## zirconium titanium sulfide ZrTi₂S₆ (P3̄1m, no. 162)
r²SCAN results
electronic permittivity: 12.23

## cubic Cu₂Te
HSE06 results
electronic permittivity: 12.85
lowest optical vibration at Γ: 93 cm⁻¹
highest vibration at Γ, with the longitudinal shift: 142 cm⁻¹
expt.: Cu2Te (hexagonal, P6/mmm): electronic permittivity = 17

## BaThF6 (Pm-3)
r²SCAN results
electronic permittivity: 3.07
lowest optical vibration at Γ: -149 cm⁻¹
highest vibration at Γ, with the longitudinal shift: 541 cm⁻¹

## Li₃BN₂ (C2/m, no. 12)
LDA results
electronic permittivity: 3.98
lowest optical vibration at Γ: 74 cm⁻¹
highest vibration at Γ, with the longitudinal shift: 1841 cm⁻¹
total width of the hyperbolic ranges: 547 cm⁻¹

## silver rhodium sulfide AgRhS₂ (R3m, no. 160)
r²SCAN results
electronic permittivity: 14.51
lowest optical vibration at Γ: 19 cm⁻¹
highest vibration at Γ, with the longitudinal shift: 384 cm⁻¹

## lutetium aluminum oxide LuAlO₃ (P6₃/mmc, no. 194)
r²SCAN results
electronic permittivity: 3.59
lowest optical vibration at Γ: 83 cm⁻¹
highest vibration at Γ, with the longitudinal shift: 850 cm⁻¹
mean frequency of the polar vibrations: 215 cm⁻¹

## ZrNBr (I-4m2)
r²SCAN results
electronic permittivity: 5.24

## LiGeSbTe₃ (R3m, no. 160)
r²SCAN results
electronic permittivity: 21.21

## Li₂Si₄O₉ (P2, no. 3)
r²SCAN results
electronic permittivity: 2.12

## PbInCl3 (R3c)
r²SCAN results
electronic permittivity: 4.19
lowest optical vibration at Γ: 34 cm⁻¹
highest vibration at Γ, with the longitudinal shift: 240 cm⁻¹
mean frequency of the polar vibrations: 54 cm⁻¹

## KBi(IO3)4 (Pnc2)
r²SCAN results
electronic permittivity: 4.42

## SnBaP₂Se₆ (P2₁, no. 4)
r²SCAN results
electronic permittivity: 7.12